First-principles data

## short-circuited Re(0001)/wurtzite Zn0.67Mg0.33O(0001)/Re(0001) capacitor, 8 cation planes, ordered zigzag-chain alloy, hcp Re strained to match the film, single-domain, plane count beginning at the interface the polarization points away from
r²SCAN+rVV10 results
remark: not checked against measurements; an interface reacted
out-of-plane polar cation-anion offset in cation plane 7: 0.62 Å
out-of-plane polar cation-anion offset in cation plane 8: 0.68 Å